| formula | symmetry | method | result |
|---|---|---|---|
| InSbSe | Cm | r2SCAN+rVV10 | square root of the a-axis mean-square displacement of In at 298 K 0.125 Å; square root of the b-axis mean-square displacement of In at 298 K 0.114 Å; rms displacement of In along c at 298 K 0.136 Å; square root of the a-axis mean-square displacement of Sb at 298 K 0.119 Å; square root of the b-axis mean-square displacement of Sb at 298 K 0.111 Å; rms displacement of Sb along c at 298 K 0.119 Å |
| YSe2 | P4/nmm | DFT (r2SCAN) | fraction of daylight transmitted by a 10-nm-thick film 69 % |